DFT results

r²SCAN gives the cadmium rhodium neptunium oxide CdRhNpO6 (space group #163) an electron density of states mass of 8.5 m_e, an effective density of conduction states at 300 K of 6.2e+20 per cm³, a distance to the next conduction band of its spin of 0.00 eV, a hole mass of 1.8 m_e, a hole density of states mass of 1.9 m_e and an effective density of valence states at 300 K of 6.7e+19 per cm³.
r2SCAN shifted to the HSE06 gap gives the calcium zinc hafnium nitride CaZnHf2N4 (space group #63) a computed onset above band gap of 0.56 eV, an onset of direct absorption at 10 per μm of 3.00 eV, a direct absorption at 589 nm of 0.69 per μm and an efficiency of an ideal solar cell 0.5 μm thick by direct absorption of 14.9 %.
r²SCAN predicts that Na2Li3IrO6 (space group C2/m) has a sizes of spin moments (with spin-orbit coupling, Ir) of 0.73 μB and a net spin moment (with spin-orbit coupling) of 1.86 μB per formula unit.
r²SCAN gives intermetallic ScZr3Ni2 (space group #26) a unscreened plasma energy of free electrons of 2.40 eV, a least unscreened plasma energy over polarisations of 1.92 eV, a lowest plasmon of 15.02 eV, a plasmonic quality −ε1/ε2 at 633 nm of 0.05, a sunlight absorbed by an opaque piece of 42 % and a daylight through a 10 nm film of 24 %.
r²SCAN gives CuScSe2 (space group Pnma) a mean Bader basin volume (Cu) of 14.0 Å³, a mean Bader basin volume (Sc) of 10.8 Å³ and a mean Bader basin volume (Se) of 29.1 Å³.
r²SCAN gives TiNbMo2 (space group P4/mmm) a reflectance (450 nm) of 55 %, a reflectance (550 nm) of 56 %, a reflectance (633 nm) of 57 % and a reflectance (650 nm) of 57 %.
r²SCAN predicts that SrCaLaBiO6 (space group Pc) has an electrons per atom (filled shells, Bi 6p) of 1.1, a band centre from the valence band top (filled shells, Bi 6p) of -3.35 eV, an electrons per atom (filled shells, O 2p) of 5.1 and a band centre from the valence band top (filled shells, O 2p) of -1.26 eV.
r²SCAN gives intermetallic Lu2Co7 (space group #166) a mean Bader charge (Lu) of 1.53 e and a mean Bader charge (Co) of -0.44 e.
r2SCAN+U gives LiNpBr5 (space group C2/c) a volume of 36.3 Å³/atom.
r²SCAN gives Ba2ScMg3Sn4 (space group P-4m2) an interband ε2 (3 eV) of 14 and an interband ε2 (5 eV) of 5.5.
r²SCAN predicts that the rhodium vanadium oxide RhVO4 (space group #63) has a computed least direct gap of 0.98 eV.
r²SCAN predicts that the zirconium rhodium silicide Zr4Rh7Si6 (space group #229) (remark: metallic, and in good metals electrons carry most of the heat) has a bulk over shear modulus of 1.90, a longitudinal sound speed of 6.49 km/s, a transverse sound speed of 3.61 km/s, a mean sound speed of 4.02 km/s, a Debye temperature of 482 K and a minimum lattice thermal conductivity of 1.2 W/(m K).